Simulation summary

HSE gives Al on Si's site next to Ge on Si's site in alpha-quartz SiO2 (space group P3221) (charge 0, spin 1/2, about C1 symmetry, nucleus: O with 1 Si at 1.59 Å and 1 Al at 1.69 Å, 2.72 Å from the atom with the most spin) (remark: HSE06, which gave the structure, may spread the hole too far) a local p-channel spin population (PAW-sphere projection) of 0.048 electrons.